First-principles data

HSE06 gives orthorhombic K₂Be₅As₄ in Cmcm, orthorhombic a calculated band gap of 1.81 eV.
r2SCAN+U+rVV10 predicts that orthorhombic CoMnO₄ in Pmc2₁, orthorhombic has an elastic constant (C11) of 356 GPa, an elastic constant (C12) of 84.1 GPa, an elastic constant (C13) of 22.1 GPa, an elastic constant (C22) of 348 GPa, an elastic constant (C23) of 21.3 GPa and an elastic constant (C33) of 48.2 GPa.
r2SCAN predicts that hexagonal CaPd₆In in P-6m2, hexagonal has an interband ε2 (3 eV) of 8.6 and an interband ε2 (5 eV) of 5.2.
r2SCAN gives monoclinic Pd₅Cu₂Au₅ in C2/m, monoclinic an energy of formation of -0.10 eV/atom.
r2SCAN+rVV10 predicts that cubic Cu₃WTe₄ in P-43m, cubic has a permittivity at 633 nm (ε1) of 17 and a permittivity at 633 nm (ε2) of 14.
r2SCAN gives monoclinic Ni₂B in C2/m, monoclinic (remark: metallic, and in good metals electrons carry most of the heat) an electronic thermal conductivity by Wiedemann Franz at 300 K of 86 W/(m K), a bulk over shear modulus of 2.55, a longitudinal sound speed of 6.93 km/s, a transverse sound speed of 3.51 km/s, a mean sound speed of 3.94 km/s, a Debye temperature of 569 K and a minimum lattice thermal conductivity of 1.8 W/(m K).
r2SCAN gives CaCrAs2 in R-3m (remark: metallic, and in good metals electrons carry most of the heat) a bulk over shear modulus of 2.31, a longitudinal sound speed of 4.80 km/s, a transverse sound speed of 2.51 km/s, a mean sound speed of 2.81 km/s, a Debye temperature of 305 K and a minimum lattice thermal conductivity of 0.73 W/(m K).
r2SCAN+rVV10 shifted to the HSE06 gap gives cubic Fr₂NaYbCl₆ in Fm-3m, cubic a refractive index at long wavelengths of 1.65, an electronic permittivity of 2.71, a refractive index at 589 nm of 1.67, a Abbe number of 42, an onset of direct absorption at 1 per μm of 3.73 eV and a calculated onset above band gap of 0.06 eV.
r2SCAN+rVV10 gives hexagonal CaC₁₂ in P6/mmm, hexagonal a calculated band gap of 0.00 eV. Experiment gives CaC12 (simple cubic) a band gap of 0 eV (a metal, no gap).
r2SCAN+rVV10 gives orthorhombic Ba₂ZnUSe₅ in Cmc2₁, orthorhombic a net moment of 0.00 μB/atom.
r2SCAN+SOC gives orthorhombic Mg₂GaCrN₄ in Pmn2₁, orthorhombic an orbital moments (spins along b, Cr) of -0.008 μB and an orbital moments (spins along c, Cr) of -0.013 μB.
r2SCAN gives monoclinic Zr₃Cu₂Ga₄ in C2/m, monoclinic a nearest neighbours (Cu–Ga) of 2.37 Å and a nearest neighbours (Zr–Ga) of 2.86 Å.